Calculated properties

| Compound | Space group | Case | Method | Result |
|---|---|---|---|---|
| rhombohedral Ag3SnSe3 (silver tin selenide) | R-3 | neutral selenium on the tin site, 28-atom cell, from the pure elements | r²SCAN | defect formation enthalpy ΔHf 2.07 eV |
| BaIrAs2 | - | (001) film, about 11 Å thick (on the ordered crystal's own axes), with Co for the outermost Ir | HSE06 | electronic density of states near the Fermi level (within about 0.2 eV) 0.325 states/eV per atom |